Relaxed structures from a DFT study of Cl on Te's site in ZnTe (F-43m)

They can include metastable forms, forms that only their symmetry keeps from distorting, and reference structures, such as a clean host or a free molecule. Many lattices were held, and may come from another functional. Learned potentials proposed many of the starting structures, and made any amorphous part.

A supercell with the defect (1 Cl, 31 Te and 32 Zn atoms, charge +1), relaxed in r2SCAN:
64
Lattice="0 0 12.2279 0 12.2279 0 -12.2279 0 0" pbc="T T T"
Zn -3.101 3.013 0.014
Zn -9.152 3.053 0.022
Zn -3.066 9.195 0.017
Te -10.732 1.554 1.524
Te -7.63 4.582 1.532
Te -4.557 7.609 1.521
Te -7.632 10.707 1.539
Te -1.527 10.705 1.531
Te -4.585 1.522 1.563
Te -10.674 7.659 1.561
Cl -1.653 4.426 1.688
Zn -9.192 0.012 3.058
Zn -6.139 3.046 3.068
Zn -0.034 3.032 3.082
Zn -9.152 6.092 3.061
Zn -3.101 6.099 3.101
Zn -6.108 9.156 3.058
Zn -0.02 9.193 3.059
Zn -3.067 12.204 3.069
Te -7.654 1.52 4.594
Te -1.555 1.524 4.59
Te -10.732 4.59 4.559
Te -4.585 4.551 4.592
Te -7.643 7.634 4.586
Te -1.517 7.608 4.56
Te -10.703 10.695 4.586
Te -4.59 10.684 4.594
Zn -12.225 0.007 6.107
Zn -3.067 3.045 6.138
Zn -9.192 3.056 6.102
Zn -12.225 6.118 6.121
Zn -6.113 6.117 6.107
Zn -9.17 9.175 6.111
Zn -3.058 9.156 6.103
Zn -6.123 12.224 6.118
Te -10.703 1.527 7.647
Te -7.632 4.575 7.635
Te -1.527 4.583 7.636
Te -10.697 7.641 7.642
Te -4.584 7.636 7.643
Te -7.644 10.695 7.647
Te -1.536 10.708 7.633
Te -4.59 1.52 7.658
Zn -0.02 3.055 9.149
Zn -9.15 6.12 9.146
Zn -3.066 6.097 9.146
Zn -12.225 9.197 9.145
Zn -9.17 0.003 9.167
Zn -3.058 0.011 9.185
Zn -6.108 3.056 9.186
Zn -6.114 9.176 9.166
Te -7.643 1.528 10.708
Te -1.517 1.553 10.734
Te -10.674 4.553 10.683
Te -4.557 4.593 10.733
Te -7.639 7.643 10.699
Te -1.563 7.664 10.678
Te -10.697 10.7 10.7
Te -4.584 10.699 10.706
Zn -11.964 6.383 11.959
Zn -6.113 0.007 12.224
Zn -6.124 6.121 12.221
Zn -9.15 9.196 12.222
Zn -12.225 12.221 12.224

A supercell with the defect (1 Cl, 31 Te and 32 Zn atoms, charge +1), relaxed in HSE06:
64
Lattice="0 0 12.2279 0 12.2279 0 -12.2279 0 0" pbc="T T T"
Zn -3.1 3.013 0.015
Zn -9.152 3.051 0.024
Zn -3.067 9.196 0.019
Te -10.733 1.556 1.526
Te -7.63 4.583 1.531
Te -4.558 7.609 1.521
Te -7.631 10.709 1.541
Te -1.528 10.707 1.53
Te -4.586 1.521 1.564
Te -10.671 7.663 1.563
Cl -1.653 4.43 1.684
Zn -9.193 0.011 3.058
Zn -6.14 3.045 3.069
Zn -0.04 3.034 3.08
Zn -9.152 6.09 3.062
Zn -3.1 6.098 3.101
Zn -6.108 9.153 3.058
Zn -0.021 9.193 3.059
Zn -3.068 12.202 3.071
Te -7.656 1.519 4.594
Te -1.556 1.524 4.59
Te -10.733 4.588 4.558
Te -4.586 4.55 4.592
Te -7.644 7.633 4.586
Te -1.517 7.608 4.561
Te -10.704 10.695 4.586
Te -4.591 10.683 4.594
Zn -12.225 0.006 6.108
Zn -3.068 3.043 6.139
Zn -9.193 3.056 6.103
Zn -12.223 6.118 6.121
Zn -6.112 6.116 6.108
Zn -9.169 9.175 6.111
Zn -3.057 9.155 6.103
Zn -6.121 12.223 6.118
Te -10.704 1.528 7.647
Te -7.631 4.573 7.633
Te -1.528 4.584 7.635
Te -10.697 7.642 7.642
Te -4.585 7.637 7.642
Te -7.644 10.696 7.646
Te -1.538 10.71 7.632
Te -4.591 1.52 7.659
Zn -0.021 3.055 9.149
Zn -9.146 6.118 9.144
Zn -3.067 6.095 9.145
Zn -12.225 9.198 9.143
Zn -9.169 0.003 9.167
Zn -3.057 0.011 9.187
Zn -6.108 3.056 9.188
Zn -6.114 9.176 9.165
Te -7.644 1.528 10.708
Te -1.517 1.553 10.733
Te -10.671 4.551 10.679
Te -4.558 4.593 10.733
Te -7.639 7.644 10.698
Te -1.566 7.668 10.674
Te -10.697 10.699 10.7
Te -4.585 10.699 10.705
Zn -11.959 6.389 11.953
Zn -6.112 0.006 12.226
Zn -6.124 6.12 12.221
Zn -9.146 9.198 12.224
Zn -12.223 12.22 12.224

A supercell with the defect (1 Cl, 31 Te and 32 Zn atoms, charge +1), relaxed in PBEsol:
64
Lattice="0 0 12.2279 0 12.2279 0 -12.2279 0 0" pbc="T T T"
Zn -3.109 3.003 0.024
Zn -9.154 3.056 0.025
Zn -3.067 9.198 0.018
Te -10.733 1.556 1.528
Te -7.627 4.582 1.532
Te -4.556 7.608 1.522
Te -7.631 10.708 1.542
Te -1.527 10.708 1.529
Te -4.594 1.511 1.569
Te -10.66 7.672 1.558
Cl -1.689 4.383 1.731
Zn -9.195 0.012 3.058
Zn -6.144 3.042 3.071
Zn -0.051 3.026 3.088
Zn -9.154 6.089 3.058
Zn -3.109 6.09 3.11
Zn -6.108 9.151 3.058
Zn -0.022 9.192 3.054
Zn -3.069 12.2 3.073
Te -7.657 1.517 4.597
Te -1.56 1.513 4.601
Te -4.594 4.545 4.603
Te -10.733 4.586 4.558
Te -7.645 7.632 4.585
Te -1.515 7.607 4.56
Te -10.705 10.694 4.585
Te -4.592 10.68 4.596
Zn -12.223 0.003 6.111
Zn -3.069 3.041 6.142
Zn -9.195 3.055 6.102
Zn -12.222 6.118 6.118
Zn -6.116 6.118 6.109
Zn -9.168 9.177 6.106
Zn -3.056 9.154 6.101
Zn -6.122 12.223 6.119
Te -10.705 1.529 7.648
Te -7.631 4.572 7.633
Te -1.527 4.585 7.634
Te -10.693 7.644 7.638
Te -4.584 7.637 7.641
Te -7.644 10.697 7.645
Te -1.538 10.71 7.632
Te -4.592 1.518 7.662
Zn -0.022 3.06 9.15
Zn -9.14 6.126 9.138
Zn -3.067 6.096 9.144
Zn -12.218 9.204 9.137
Zn -9.168 0.008 9.165
Zn -3.056 0.013 9.188
Zn -6.108 3.056 9.19
Zn -6.111 9.18 9.161
Te -7.645 1.529 10.71
Te -1.515 1.554 10.735
Te -10.66 4.556 10.67
Te -4.556 4.592 10.733
Te -7.633 7.647 10.695
Te -1.565 7.68 10.662
Te -10.693 10.704 10.698
Te -4.584 10.701 10.705
Zn -11.923 6.429 11.913
Zn -6.117 0.004 12.224
Zn -6.122 6.122 12.22
Zn -9.14 9.204 12.216
Zn -12.222 12.223 12.224

A supercell with the defect (1 Cl, 31 Te and 32 Zn atoms, charge +1), relaxed in RPBE:
64
Lattice="0 0 12.2279 0 12.2279 0 -12.2279 0 0" pbc="T T T"
Zn -6.109 0.01 0.002
Zn -9.152 3.049 0.018
Zn -9.163 9.182 0.003
Zn -3.069 9.199 0.011
Zn -12.221 12.215 -0.001
Te -10.728 1.551 1.523
Te -7.632 4.582 1.532
Te -4.566 7.618 1.514
Te -7.636 10.706 1.538
Te -1.527 10.702 1.531
Te -4.573 1.531 1.561
Cl -1.572 4.506 1.608
Te -10.688 7.643 1.567
Zn -9.19 0.012 3.059
Zn -6.137 3.05 3.064
Zn -0.028 3.053 3.061
Zn -9.152 6.096 3.065
Zn -3.099 6.132 3.1
Zn -6.111 9.158 3.058
Zn -0.013 9.194 3.06
Zn -3.062 12.205 3.068
Te -7.649 1.521 4.593
Te -1.55 1.537 4.577
Te -10.728 4.591 4.563
Te -4.573 4.553 4.583
Te -7.641 7.635 4.589
Te -1.507 7.616 4.57
Te -10.7 10.696 4.589
Te -4.588 10.686 4.593
Zn 0.001 0.012 6.102
Zn -3.062 3.046 6.137
Zn -9.19 3.055 6.102
Zn -12.221 6.115 6.127
Zn -6.109 6.112 6.104
Zn -9.171 9.172 6.115
Zn -3.055 9.159 6.104
Zn -6.119 12.224 6.118
Te -10.7 1.525 7.645
Te -7.636 4.576 7.636
Te -1.526 4.583 7.639
Te -10.697 7.639 7.649
Te -4.587 7.64 7.639
Te -7.644 10.696 7.646
Te -1.532 10.706 7.636
Te -4.588 1.521 7.656
Zn -0.013 3.054 9.148
Zn -3.069 6.103 9.143
Zn -9.171 -0.001 9.169
Zn -3.055 0.01 9.183
Zn -6.111 3.056 9.184
Zn -9.163 6.111 9.16
Zn -6.118 9.175 9.167
Zn -0.003 9.182 9.16
Te -7.641 1.525 10.707
Te -1.507 1.544 10.726
Te -10.688 4.547 10.698
Te -4.566 4.6 10.724
Te -7.646 7.643 10.699
Te -1.57 7.651 10.691
Te -10.697 10.693 10.703
Te -4.587 10.702 10.702
Zn -12.06 6.29 12.052
Zn -3.099 3.014 12.21
Zn -6.133 6.121 12.221
